DFT results

| Crystal | Space group | Case | Theory | Remark | Result |
|---|---|---|---|---|---|
| chekhovichite (Bi2Te2O5(TeO3)2) | - | Bi vacancy defect, at (0.14, 0.12, 0.08) on a 4e lattice site | r2SCAN with HSE06 band edges | - | number of unpaired electrons (q = +2) 1; number of unpaired electrons (q = +1) 0.00; number of unpaired electrons (q = -1) 0.00; number of unpaired electrons (q = -3) 0.00 |
| carbon | Fd-3m, cubic | P substitutional | r2SCAN with HSE06 band edges | further charges may be stable | number of unpaired electrons (q = +1) 0.00; number of unpaired electrons (q = 0) 1 |
| ZnBe2Se3 | Cc, monoclinic | Al-for-Zn substitution | r2SCAN with HSE06 band edges | - | number of unpaired electrons (q = +1) 0.00; number of unpaired electrons (q = 0) 1; number of unpaired electrons (q = -1) 0.00 |
| Sr3Mg2Cu2As4 | P-3m1 | La on Sr's site, site 1a at 0 0 0 | r2SCAN with HSE06 band edges | further charges may be stable | number of unpaired electrons (q = +1) 0.00; number of unpaired electrons (q = 0) 1 |
| alumina | Pna21, orthorhombic | S-for-O substitution, Wyckoff position 4a (0.02, 0.82, 0.13) | r2SCAN with HSE06 band edges | further charges may be stable | number of unpaired electrons (q = +4) 0.00; number of unpaired electrons (q = +2) 0.00; number of unpaired electrons (q = +1) 1; number of unpaired electrons (q = 0) 0.00 |
| Ga2AlN3 | Imm2 | C on N's site, site 4d at 0 0.16 0.76 | r2SCAN with HSE06 band edges | - | number of unpaired electrons (q = +1) 2; number of unpaired electrons (q = 0) 1; number of unpaired electrons (q = -1) 0.00 |
| AlSb | F-43m | Al vacancy | r2SCAN+rVV10 with HSE06 band edges | - | number of unpaired electrons (q = -1) 2; number of unpaired electrons (q = -2) 1; number of unpaired electrons (q = -3) 0.00 |
| HgZn2Se3 | Cc, monoclinic | native Se interstitial | r2SCAN+rVV10 with HSE06 band edges | - | number of unpaired electrons (q = +2) 0.00; number of unpaired electrons (q = +1) 1; number of unpaired electrons (q = 0) 0.00 |
| HgRh2Se4 | Fd-3m, cubic | Rh on the Hg site | r2SCAN with HSE06 band edges | - | number of unpaired electrons (q = +2) 1 |
| C32H28F6N8O4Zn | P-1, triclinic | H vacancy defect, Wyckoff site 2i, x = 0.15, y = 0.69, z = 0.35 | r2SCAN+rVV10 with HSE06 band edges | further charges may be stable | number of unpaired electrons (q = 0) 1; number of unpaired electrons (q = -1) 0.00 |
| AgCu2NbSe4 | P-42m | Cu vacancy | r2SCAN+rVV10 with HSE06 band edges | - | number of unpaired electrons (q = 0) 1; number of unpaired electrons (q = -1) 0.00 |
| Nb2PS10 | P21212 | Br on S's site, site 4c at 0.19 0.72 0.07 | r2SCAN+rVV10 with HSE06 band edges | - | number of unpaired electrons (q = +1) 0.00; number of unpaired electrons (q = 0) 1; number of unpaired electrons (q = -1) 0.00 |
| orthorhombic silicon disulfide | Ibam, orthorhombic | Cl-for-S substitution | r2SCAN+rVV10 with HSE06 band edges | - | number of unpaired electrons (q = +1) 0.00; number of unpaired electrons (q = 0) 1; number of unpaired electrons (q = -1) 0.00 |
| Ca3Ti2O7 | Cmc21 | interstitial Ti | r2SCAN with HSE06 band edges | further charges may be stable | number of unpaired electrons (q = +4) 0.00; number of unpaired electrons (q = +3) 1 |
| luzonite-type InGa3P4 | - | Ga vacancy defect | r2SCAN with HSE06 band edges | further charges may be stable | number of unpaired electrons (q = +3) 0.00; number of unpaired electrons (q = +1) 0.00; number of unpaired electrons (q = -2) 1; number of unpaired electrons (q = -3) 0.00 |
| BaSr2GaO4F | I4/mcm, tetragonal | Sr vacancy defect | r2SCAN with HSE06 band edges | further charges may be stable | number of unpaired electrons (q = -1) 1; number of unpaired electrons (q = -2) 0.00 |
| platinum disulfide | R-3m, rhombohedral | F-for-S substitution | r2SCAN+rVV10 with HSE06 band edges | - | number of unpaired electrons (q = +1) 0.00; number of unpaired electrons (q = 0) 1 |
| BaMo4O8(PO4)2 | I-42m, tetragonal | Fe-for-Mo substitution | r2SCAN with HSE06 band edges | further charges may be stable | number of unpaired electrons (q = 0) 4; number of unpaired electrons (q = -1) 5 |
| Ag2B2SeS3 | C2, monoclinic | F-for-S substitution, direct coordinates 0.26 0.22 0.35, Wyckoff symbol 4c | r2SCAN with HSE06 band edges | - | number of unpaired electrons (q = +1) 0.00; number of unpaired electrons (q = 0) 1; number of unpaired electrons (q = -1) 0.00 |
| Mg6SeS5 | C2/m | interstitial Mg | r2SCAN with HSE06 band edges | further charges may be stable | number of unpaired electrons (q = +2) 0.00; number of unpaired electrons (q = +1) 1 |
| strontium zinc oxide | Pnma, orthorhombic | Li-for-Zn substitution | r2SCAN with HSE06 band edges | further charges may be stable | number of unpaired electrons (q = 0) 1; number of unpaired electrons (q = -1) 0.00 |
| orthorhombic dicalcium germanide | - | vanadium-for-Ca substitution, direct coordinates 0.15 0.25 0.58, Wyckoff symbol 4c | r2SCAN with HSE06 band edges | - | number of unpaired electrons (q = +1) 2; number of unpaired electrons (q = 0) 3; number of unpaired electrons (q = -1) 4 |
| BaCu2GeSe4 | P3121, trigonal | Cr-for-Cu substitution | r2SCAN+rVV10 with HSE06 band edges | - | number of unpaired electrons (q = +1) 4; number of unpaired electrons (q = 0) 5 |
| Sr3(BO3)P | P63/mmc, hexagonal | Be-for-B substitution | r2SCAN with HSE06 band edges | further charges may be stable | number of unpaired electrons (q = 0) 1; number of unpaired electrons (q = -1) 0.00 |
| zinc-blende gallium antimonide | F-43m, cubic | Mn-for-Ga substitution | r2SCAN+rVV10 with HSE06 band edges | - | number of unpaired electrons (q = 0) 4; number of unpaired electrons (q = -1) 5 |
| chalcopyrite cadmium tin phosphide | I-42d, tetragonal | Sn on the Cd site | r2SCAN+rVV10 with HSE06 band edges | further charges may be stable | number of unpaired electrons (q = +2) 0.00; number of unpaired electrons (q = +1) 1 |
| BaSbO2Cl | Cmcm, orthorhombic | Ba vacancy defect | r2SCAN with HSE06 band edges | further charges may be stable | number of unpaired electrons (q = 0) 0.00; number of unpaired electrons (q = -1) 1; number of unpaired electrons (q = -2) 0.00 |
| cubic perovskite CsCaF3 | Pm-3m | Ca on Cs's site | r2SCAN with HSE06 band edges | - | number of unpaired electrons (q = +1) 0.00; number of unpaired electrons (q = 0) 1; number of unpaired electrons (q = -1) 0.00 |
| yttrium(III) telluride | R-3m, rhombohedral | Zr-for-Y substitution | r2SCAN+rVV10 with HSE06 band edges | further charges may be stable | number of unpaired electrons (q = +1) 0.00; number of unpaired electrons (q = 0) 1 |
| Ga4As3P | P-43m, cubic | Ga vacancy defect | r2SCAN with HSE06 band edges | - | number of unpaired electrons (q = +3) 0.00; number of unpaired electrons (q = +1) 0.00; number of unpaired electrons (q = -2) 1; number of unpaired electrons (q = -3) 0.00 |
| Sr2Pt(OH)8 | P21/c | Li on Sr's site | r2SCAN with HSE06 band edges | further charges may be stable | number of unpaired electrons (q = 0) 1; number of unpaired electrons (q = -1) 0.00 |
| lithium scandate | I41/amd, tetragonal | Mg-for-Sc substitution | r2SCAN with HSE06 band edges | further charges may be stable | number of unpaired electrons (q = 0) 1; number of unpaired electrons (q = -1) 0.00 |